Calculated properties

According to GGA-PBEsol, ordered Hf0.5Zr0.25Ti0.25O2 in P-42m (-0.75% (001) biaxial strain) has a V/N of 10.6 Å³/atom.

According to HSE, ordered In0.5Al0.5N in P3m1 (under uniaxial strain of -1.5% in the [0001] direction) has a computed band gap E_g of 1.84 eV. When In0.5Al0.5N (alloy, wurtzite, P63mc) is measured, the optical gap is 2.56 eV (film, sputtered on sapphire, degenerate n-type 10^20-10^21 cm-3, Burstein-Moss shifted).

According to GFN1-xTB (tight binding), ordered Si0.5Ge0.5 in R-3m (lattice parameters set to SiSn values) has a VRH shear modulus G of 29.41 GPa, a Hill-averaged Young's modulus of 72.66 GPa, a c11 of 95.70 GPa, a c12 of 29.53 GPa, a c13 of 24.18 GPa and a c33 of 70.14 GPa.

According to PBE+U, Ca4Fe9O17 in C2 has an E_form of -2.15 eV atom⁻¹.

At the PW91 level, TiRuIr2O8 in Cmm2 shows a near-Fermi-level density of states (DOS, window half-width ≈ 0.4 eV) of 0.493 states/eV per atom.

At the GGA-PBEsol level, HfZrW4 in F-43m (remark: doubtful: it includes the strain energy of another functional's geometry) shows an E_form of -0.14 eV atom⁻¹.

At the GGA-PBEsol level, TiV2NbSi8 in Pmm2 (+1% (001) biaxial strain) shows a near-Fermi-level density of states (DOS, window half-width ≈ 0.4 eV) of 0.547 states/eV per atom.

At the GGA-PBE level, hcp copper (under 9 GPa pressure) shows a near-Fermi-level density of states (DOS, window half-width ≈ 0.2 eV) of 0.323 states/eV per atom.

According to GGA-PBE, ScInO3 in R3c has a minimum optical phonon frequency ω_min at the Γ point (imaginary modes negative) of 132.5 cm⁻¹.

According to DFT-LDA, AlIn3O6 in R3 (remark: doubtful: it includes the strain energy of another functional's geometry) has an E_form of -2.20 eV atom⁻¹.

According to GGA-PBEsol, GaAl3N4 in P3m1 has a minimum optical phonon frequency ω_min at the Γ point (imaginary modes negative) of 129.7 cm⁻¹, an average high-frequency dielectric constant of 4.838, a n_avg (long-wavelength limit, mean over directions) of 2.200 and a birefringence Δn (n_e − n_o) of 0.045.

According to HSE06@PBE, ordered Sn0.25Ge0.75Se0.75Te0.25 in Pm has a computed band gap E_g of 0.90 eV.

According to r²SCAN, HgS in P63/mmc has a near-Fermi-level density of states (DOS, window half-width ≈ 0.2 eV) of 0.179 states/eV per atom, a Fermi-surface average of v_F of 4.095 10⁵ m/s and an energy relative to the P63mc (form 1) phase of 231.5 meV/atom.

According to GW (G0W0@PBE), strontium dioxide (SrO2) in I4/mmm has a computed band gap E_g of 5.08 eV.

At the r²SCAN level, HfZr2NbO8 in P-4m2 (remark: doubtful) shows a near-Fermi-level density of states (DOS, window half-width ≈ 0.4 eV) of 0.250 states/eV per atom.

According to SCAN, MgMnO2 in R-3m (remark: not the ground state; doubtful: it includes the strain energy of another functional's geometry) has an E_form of -2.45 eV atom⁻¹.

According to r²SCAN+D3(BJ), Cd2Zn2S3Se in R3m (+3% uniaxial strain along [0001]) has an orientationally averaged effective hole mass (harmonic average) of 0.410 m_e.

At the GGA-PBEsol level, TiO2 in C2221 shows a volumetric mass density of 1.823 g/cm^3, an average nearest-neighbour interatomic distance of 1.808 Å, a lattice parameter along the a axis of 5.907 Å, a lattice parameter b of 10.23 Å, a c-axis lattice parameter of 9.632 Å and an average nearest-neighbor distance at the 4-coordinate Ti site of 1.808 Å. Experiment gives TiO2 (phase not stated) a density of 4.2 g/cm³ (300 K).

At the GGA-PBEsol level, ordered W0.25Mo0.75C in P63/mmc (+1.2% (0001) biaxial strain) shows a V/N of 10.5 Å³/atom.

According to GGA-PBE, FeCoPtNi in Pmmm (-2% uniaxial strain along [010]) has a near-Fermi-level density of states (DOS, window half-width ≈ 0.2 eV) of 0.672 states/eV per atom, a spin polarization near the Fermi level of -38.80 % and a highest spin magnetic moment among all atomic sites of 2.877 μ_B.

According to r²SCAN, Bi in Im-3m (remark: doubtful: it includes the strain energy of another functional's geometry) has a ΔE (vs. C2/m phase) of 132.2 meV/atom.

At the r²SCAN+D3(BJ) level, W2TaReS8 in P-6m2 (remark: doubtful: it includes the strain energy of another functional's geometry) shows an E_form of -0.91 eV atom⁻¹.

At the CHGNet 0.3.0 (machine-learned potential) level, fluorite-type lutetium dihydride in Fm-3m (-1% (111) biaxial strain) shows a minimum optical phonon frequency ω_min at the Γ point (imaginary modes negative) of 374.9 cm⁻¹.

According to GGA-PBEsol, Mo2NiCo in P3m1 has a magnetic moment per atom of 0.17 Bohr magnetons per atom.